DFT results

In2SiSe4 [I222, orthorhombic], (011) surface | r²SCAN+rVV10 | surface energy: 0.21 J/m2
Ti8Rb3O8N4 [P21/m, monoclinic] | DFT (r2SCAN) | shear modulus: 52 GPa | Young's modulus: 139 GPa
SnCs2O3 [Cmcm, orthorhombic], (110) surface | DFT (r2SCAN) | ionization energy: 3.21 eV
TlSiAsO6 [P312, trigonal] | hybrid DFT (HSE06) | calculated least direct gap: 3.42 eV | calculated band gap with spin-orbit coupling: 3.00 eV
In3N [Pm-3m, cubic] | DFT (r2SCAN) | density: 5.62 g/cm³ | energy above competing phases: 844 meV/atom | cohesive energy: 2.20 eV/atom | states at Fermi level: 0.51 per eV per atom
RbAsS6 [P21/m, monoclinic] | r²SCAN+rVV10 | elongation of the equilibrium shape: 1.06 | flatness of the equilibrium shape: 1.16 | share of the equilibrium shape on its main form of face: 27 % | mean surface energy of the equilibrium shape: 0.17 J/m² | formation energy of a 5 nm particle: -0.328 eV per atom | sphericity of the equilibrium shape: 0.92
V2TiO6 [P42/mnm, tetragonal] | r²SCAN+U | formation energy: -2.73 eV/atom
Ir2N [P63/mmc, hexagonal] | r²SCAN+rVV10 | volume: 11.8 Å³/atom
Al3Ag2C [P-3m1, trigonal] | DFT (r2SCAN) | volume: 14.7 Å³/atom
CrAg5F8 [Pnnm, orthorhombic] | DFT (r2SCAN) | density: 6.10 g/cm³ | energy above competing phases: 19 meV/atom | cohesive energy: 3.50 eV/atom
BCN [Pm] | r²SCAN+rVV10 | density: 2.33 g/cm³ | energy above competing phases: 109 meV/atom | cohesive energy: 7.10 eV/atom; vs experiment: BCN (hexagonal): density 2.257 g/cm³ (powder, X-ray density, sample 1 of 3, X-ray diffraction)
Mn7SiSb2 [I4mm, tetragonal] | DFT (r2SCAN) | formation energy: -0.18 eV/atom
Ti3Se4Br2 [C2/m, monoclinic] | DFT (PBEsol) | net magnetic moment: 0.00 μB/atom
MoFeN2 [P63/mmc, hexagonal] | DFT (r2SCAN) | net magnetic moment: 0.00 μB/atom
KFeMo2O8 [P-3m1] | r²SCAN+U | volume: 16.5 Å³/atom
AlSiTe [R-3m, rhombohedral] | r²SCAN+D4 | shear modulus: 21 GPa | Young's modulus: 51 GPa
AlGaBe3Si6O18 [P-31c, trigonal] | DFT (r2SCAN) | formation energy: -2.96 eV/atom
Mo8ReS15 [Cm] | hybrid DFT (HSE06) | calculated band gap: 0.88 eV
Mg3Lu2O6 [C2/m, monoclinic] | PBE0 | calculated least direct gap: 6.50 eV | density: 6.60 g/cm³ | energy above competing phases: 144 meV/atom
Ca2IrTaO6 [P21/c] | DFT (PBEsol) | volume: 11.7 Å³/atom
WTi2Zr2C5 [C2/m, monoclinic] | DFT (r2SCAN) | volume: 11.3 Å³/atom
TaS2Cl2 [Fddd, orthorhombic] | DFT (r2SCAN) | net magnetic moment: 0.00 μB/atom
Ac3Bi2 [R-3m] | optB86b-vdW | largest atomic moment: 0.23 μB | magnetisation: 0.00 T | size of the spin polarisation at Fermi level: 0.00 % | lead of parallel spins over the best other order: -14 meV per magnetic atom
SrSi4O9 [C2/m] | DFT (r2SCAN) | bulk modulus: 44 GPa
IrSi2 [P-3m1, trigonal] | DFT (r2SCAN) | shear modulus: 21 GPa | Young's modulus: 61 GPa
MoZr2CN [P4/nmm, tetragonal] | DFT (r2SCAN) | formation energy: -1.18 eV/atom
Al3PSe3 [Pmm2, orthorhombic] | r²SCAN+rVV10 | bulk modulus: 52 GPa
LiSb3O8 [P21/c] | DFT (r2SCAN) | bulk modulus: 152 GPa
SnS [I-4, tetragonal] | r²SCAN+rVV10 | binding energy of a hydrogen-like donor: 17.5 meV | orbital radius of a hydrogen-like donor: 21.5 Å | static permittivity that screens a point charge: 19.1
Pt4Co5Mn [C2/m, monoclinic] | DFT (r2SCAN) | shear modulus: 66 GPa | Young's modulus: 178 GPa
SrV10O15 [Cmce], (101) surface | r²SCAN+U | adsorption energy of CO on a metal or metalloid ion: -1.57 eV
TcW7Lu15PbO48 [P1, triclinic] | r²SCANh | density: 9.58 g/cm³ | energy above competing phases: 18 meV/atom